DFT results

With PBEsol ΔSCF on r2SCAN+rVV10 geometries, we obtain for a surface Zn atom (bonded to 3 O, and to Cl of the adsorbate; level with the adsorbate-free surface's top heavy atom; one of 2 alike) beside intact adsorbed HfCl4 on bare wurtzite ZnO(10-10) (coverage 0.75 per nm²) (remark: its lab check passed, but had no case like this; its calibration, in a metal, may not carry over) a Zn 2p3/2 binding energy (referenced to the vacuum level of the adsorbate-free surface, calibrated to one measured line) of 1026.36 eV.